1. Al3In5O12 (Imm2): r²SCAN (remark: doubtful: the cell and its end members may not have kept one structure) E_mix (ref. Al2O3 and In2O3, both P63/mmc) 143.3 meV atom⁻¹